perovskite CaTiO3 with 1 Zr for Ti in 8 formula units, stress-free, space group P1
functional: r2SCAN+rVV10
remark: not checked against measurements
fractional contribution of oxygen to the valence band edge: 0.95
titanium character of the conduction-band-edge states: 0.95

TiO₂/HfO₂ superlattice (rutile phase, (001) stacking), 7 and 1 cation planes in turn, stress-free, space group Pmna
functional: r2SCAN+rVV10
remark: not checked against measurements
fractional contribution of oxygen to the valence band edge: 0.97
titanium character of the conduction-band-edge states: 0.95

perovskite modification of CaHfO₃, (110) epilayer with 0% biaxial strain, sp. gr. P1̄
functional: r2SCAN+rVV10
remark: not checked against measurements
fractional contribution of oxygen to the valence band edge: 0.94
fractional contribution of hafnium to the valence band edge: 0.05
hafnium character of the conduction-band-edge states: 0.83
calcium character of the conduction-band-edge states: 0.09
oxygen character of the conduction-band-edge states: 0.08

perovskite modification of LaAlO₃, (110)-oriented film under -2% biaxial strain, space group Imma
functional: r2SCAN+rVV10
remark: not checked against measurements
fractional contribution of oxygen to the valence band edge: 0.95
lanthanum character of the conduction-band-edge states: 0.87
oxygen character of the conduction-band-edge states: 0.13

perovskite SrHfO3 with 2 Ta for Hf and 1 Sr vacancy in 8 formula units, lowest arrangement found, stress-free, space group P1
functional: r2SCAN+rVV10
remark: not checked against measurements
fractional contribution of oxygen to the valence band edge: 0.96
tantalum character of the conduction-band-edge states: 0.45
hafnium character of the conduction-band-edge states: 0.39
oxygen character of the conduction-band-edge states: 0.08
strontium character of the conduction-band-edge states: 0.07

perovskite modification of CdZrO₃, space group R3c, zero stress
functional: r2SCAN+rVV10
remark: not checked against measurements
fractional contribution of oxygen to the valence band edge: 0.88
fractional contribution of cadmium to the valence band edge: 0.11
cadmium character of the conduction-band-edge states: 0.50
oxygen character of the conduction-band-edge states: 0.40
zirconium character of the conduction-band-edge states: 0.10

Sc-doped rutile TiO₂ with 1 Sc replacing Ti and 1 interstitial H per 16 formula units, most stable configuration found, fully relaxed cell, P1 symmetry
functional: r2SCAN+rVV10
remark: not checked against measurements; the rutile cell can't hold a distortion that may lower it
fractional contribution of oxygen to the valence band edge: 0.97
titanium character of the conduction-band-edge states: 0.95
oxygen character of the conduction-band-edge states: 0.05

a (110) superlattice of perovskite SrTiO3 and BaZrO3, 1 and 1 cation planes in turn, stress-free, space group Fmm2
functional: r2SCAN+rVV10
remark: not checked against measurements
fractional contribution of oxygen to the valence band edge: 0.99
titanium character of the conduction-band-edge states: 0.73
zirconium character of the conduction-band-edge states: 0.20

rutile TiO2, (101) film strained 25% of the way to the lattice of WO2, space group P1
functional: r2SCAN+rVV10
remark: not checked against measurements; its symmetry isn't settled
fractional contribution of oxygen to the valence band edge: 0.96
titanium character of the conduction-band-edge states: 0.96

(110)-oriented rock-salt MgO/CaO superlattice, 3 and 1 cation planes in turn, stress-free, space group Pmmm
functional: r2SCAN+rVV10
remark: not checked against measurements
fractional contribution of oxygen to the valence band edge: 0.97
magnesium character of the conduction-band-edge states: 0.42
oxygen character of the conduction-band-edge states: 0.41
calcium character of the conduction-band-edge states: 0.17

anatase TiO2, (112) film at +0.5% biaxial strain, space group C2/c
functional: r2SCAN+rVV10
remark: not checked against measurements
fractional contribution of oxygen to the valence band edge: 0.98
titanium character of the conduction-band-edge states: 0.98

perovskite modification of KTaO₃, (001) film at +1% biaxial strain, space group Amm2
functional: r2SCAN+rVV10
remark: not checked against measurements
fractional contribution of oxygen to the valence band edge: 1
tantalum character of the conduction-band-edge states: 0.93
oxygen character of the conduction-band-edge states: 0.05

anatase polymorph of TiO₂ doped substitutionally with 2 La (for Ti) and interstitially with 2 Li per 8 formula units, lowest-energy config. found, stress = 0, SG P1̄
functional: r2SCAN+rVV10
remark: not checked against measurements; the anatase cell is partly reconstructed
fractional contribution of oxygen to the valence band edge: 0.98
titanium character of the conduction-band-edge states: 0.96

rutile TiO2 with 1 Be for Ti and 1 O vacancy in 16 formula units, lowest arrangement found, stress-free, space group P1
functional: r2SCAN+rVV10
remark: not checked against measurements; the rutile cell is partly reconstructed; the rutile cell can't hold a distortion that may lower it
fractional contribution of oxygen to the valence band edge: 0.97
titanium character of the conduction-band-edge states: 0.95
oxygen character of the conduction-band-edge states: 0.05

perovskite SrZrO3, (111) film at +2% biaxial strain, space group P21/c
functional: r2SCAN+rVV10
remark: not checked against measurements
fractional contribution of oxygen to the valence band edge: 0.95
zirconium character of the conduction-band-edge states: 0.85
strontium character of the conduction-band-edge states: 0.11

perovskite modification of PbTiO₃, (001) film at 0% biaxial strain, space group Amm2
functional: r2SCAN+rVV10
remark: not checked against measurements
fractional contribution of oxygen to the valence band edge: 0.66
fractional contribution of lead to the valence band edge: 0.33
titanium character of the conduction-band-edge states: 0.93
oxygen character of the conduction-band-edge states: 0.07

Al-doped rutile TiO₂ with 2 Al replacing Ti and 1 O vacancy per 16 formula units, epitaxial (101) film at a biaxial strain of +1%, most stable of the arrangements tested, P1 structure
functional: r2SCAN+rVV10
remark: not checked against measurements; the rutile cell can't hold a distortion that may lower it; for one orientation of the dopants
fractional contribution of oxygen to the valence band edge: 0.98
titanium character of the conduction-band-edge states: 0.95
oxygen character of the conduction-band-edge states: 0.05

a (100) superlattice of rutile TiO2 and ZrO2, 3 and 1 cation planes in turn, stress-free, space group P2
functional: r2SCAN+rVV10
remark: not checked against measurements
fractional contribution of oxygen to the valence band edge: 0.98
titanium character of the conduction-band-edge states: 0.92
oxygen character of the conduction-band-edge states: 0.05

(110)-oriented rock-salt SrO/BaO superlattice, 1 cation layers alternating with 1, no applied stress, P4mm space group
functional: r2SCAN+rVV10
remark: not checked against measurements
fractional contribution of oxygen to the valence band edge: 0.86
fractional contribution of barium to the valence band edge: 0.14
strontium character of the conduction-band-edge states: 0.60
barium character of the conduction-band-edge states: 0.38

rutile TiO2 with 1 Al for Ti and 1 interstitial H in 8 formula units, lowest arrangement found, (110) film clamped to the lattice of MoO2, space group P1
functional: r2SCAN+rVV10
remark: not checked against measurements
fractional contribution of oxygen to the valence band edge: 0.94
fractional contribution of titanium to the valence band edge: 0.06
titanium character of the conduction-band-edge states: 0.91
oxygen character of the conduction-band-edge states: 0.08

a (110) superlattice of rock-salt MgO and BeO, 2 and 1 cation planes in turn, stress-free, space group P21/m
functional: r2SCAN+rVV10
remark: not checked against measurements
fractional contribution of oxygen to the valence band edge: 0.98
oxygen character of the conduction-band-edge states: 0.52
magnesium character of the conduction-band-edge states: 0.31
beryllium character of the conduction-band-edge states: 0.17

anatase TiO2 with 1 Ga for Ti and 1 Ta for Ti in 16 formula units, lowest arrangement found, stress-free, space group Pmm2
functional: r2SCAN+rVV10
remark: not checked against measurements
fractional contribution of oxygen to the valence band edge: 0.97
titanium character of the conduction-band-edge states: 0.97

periodically repeated stack of (001)-oriented TiO₂ and SiO₂ layers on a common anatase lattice, 1 cation layers alternating with 1, no applied stress, I4̄m2 space group
functional: r2SCAN+rVV10
remark: not checked against measurements
fractional contribution of oxygen to the valence band edge: 0.87
fractional contribution of titanium to the valence band edge: 0.12
titanium character of the conduction-band-edge states: 0.98

rutile TiO2 with 4 Al for Ti and 2 O vacancies in 12 formula units, lowest arrangement found, stress-free, space group Pmma
functional: r2SCAN+rVV10
remark: not checked against measurements
fractional contribution of oxygen to the valence band edge: 0.99
titanium character of the conduction-band-edge states: 0.88
oxygen character of the conduction-band-edge states: 0.09

rock-salt MgO with 2 Be for Mg in 16 formula units, one quasi-random cell, (111) film at -2% biaxial strain, space group P1
functional: r2SCAN+rVV10
remark: not checked against measurements
fractional contribution of oxygen to the valence band edge: 0.97
oxygen character of the conduction-band-edge states: 0.50
magnesium character of the conduction-band-edge states: 0.38
beryllium character of the conduction-band-edge states: 0.12

anatase TiO₂ co-doped with 1 Nd and 1 Ta on Ti sites per 8 formula units, most stable configuration found, fully relaxed cell, P1 symmetry
functional: r2SCAN+rVV10
remark: not checked against measurements; 4f levels left out
fractional contribution of oxygen to the valence band edge: 0.96
titanium character of the conduction-band-edge states: 0.93

anatase TiO₂:Lu (2 Lu replacing Ti, 1 O vacancy, 8-formula-unit cell), most stable configuration found, fully relaxed cell, P1 symmetry
functional: r2SCAN+rVV10
remark: not checked against measurements; the anatase cell is probably only metastable; the anatase cell is partly reconstructed; 4f levels left out
fractional contribution of oxygen to the valence band edge: 0.90
fractional contribution of titanium to the valence band edge: 0.07
titanium character of the conduction-band-edge states: 0.94
oxygen character of the conduction-band-edge states: 0.05

rutile-phase TiO₂ containing 2 Ga and 1 Mo in place of Ti atoms per 8 formula units, lowest-energy atomic arrangement found, Imm2 after optimization at zero stress
functional: r2SCAN+rVV10
remark: not checked against measurements
fractional contribution of oxygen to the valence band edge: 0.99
molybdenum character of the conduction-band-edge states: 0.55
titanium character of the conduction-band-edge states: 0.23
oxygen character of the conduction-band-edge states: 0.22

TiO₂/ZrO₂ superlattice (rutile phase, (101) stacking), Pc phase at zero stress, repeating sequence of 1 and 1 cation layers
functional: r2SCAN+rVV10
remark: not checked against measurements
fractional contribution of oxygen to the valence band edge: 0.99
titanium character of the conduction-band-edge states: 0.83
zirconium character of the conduction-band-edge states: 0.10
oxygen character of the conduction-band-edge states: 0.07

Zr-substituted perovskite SrTiO₃ (1 Zr on Ti sites per 4 formula units), (110)-oriented film under +2% biaxial strain, space group P1
functional: r2SCAN+rVV10
remark: not checked against measurements; for one orientation of the dopants
fractional contribution of oxygen to the valence band edge: 0.98
titanium character of the conduction-band-edge states: 0.90
oxygen character of the conduction-band-edge states: 0.08

Al-doped rutile TiO₂ with 1 Al replacing Ti and 1 interstitial H per 8 formula units, most stable configuration found, fully relaxed cell, P1 symmetry
functional: r2SCAN+rVV10
remark: not checked against measurements
fractional contribution of oxygen to the valence band edge: 0.97
titanium character of the conduction-band-edge states: 0.94
oxygen character of the conduction-band-edge states: 0.06

RP-structured Ba₂TiO₄, stress-free, space group Cmcm
functional: r2SCAN+rVV10
remark: not checked against measurements; functionals give different space groups
fractional contribution of oxygen to the valence band edge: 0.93
fractional contribution of barium to the valence band edge: 0.06
titanium character of the conduction-band-edge states: 0.93
oxygen character of the conduction-band-edge states: 0.05